Calculated properties

| compound | space group | case | method | result |
|---|---|---|---|---|
| C54 titanium disilicide | - | (100) in-plane biaxial strain of +1.6% | r²SCAN | distance from titanium to the furthest atom in its first coordination sphere 2.829 Å; (100) out-of-plane strain -0.492 % |
| Ti₆HfNb₂In₃ | Cmmm, No. 65 | - | r²SCAN | distance from titanium to the furthest atom in its first coordination sphere 3.534 Å |
| Ti₂VSi₃ | Amm2, No. 38 | (100) in-plane biaxial strain of -0.8% | r²SCAN | distance from titanium to the furthest atom in its first coordination sphere 2.889 Å; (100) out-of-plane strain 0.815 % |